DFT results

Compound & Space group & System & Functional & Calculated band-gap energy [eV] \\
\hline
ZrCuSiAs & P4/nmm, no. 129 & -2% biaxial strain in the (001) plane & r²SCAN & 0.00 \\